Simulation summary

crystal	system	functional	remark	result
hydroxylated (101) surface of α-cristobalite SiO2, 4.9 OH nm⁻², all single silanols	reaction O-Hf(OEt)3* + H2O → O-Hf(OH)(OEt)2* + EtOH (co-reactant's ligand exchange; following O-H* + Hf(OEt)4 → O-Hf(OEt)3* + EtOH; the grafted Hf is bonded to one O and one OH of the surface), 1.63 nm² cell	r2SCAN+rVV10	-	minimum possible magnitude of the imaginary frequency at the saddle point 248 1/cm
unfunctionalized a-InGaZnO4	reaction AlCl3 → AlCl2* + Cl* (dissociative adsorption), 1.16 nm² cell	r2SCAN+rVV10	one patch of a glass that a learned potential made; so low a frequency is only rough	lower limit on ν_i of the TS imaginary mode 53 1/cm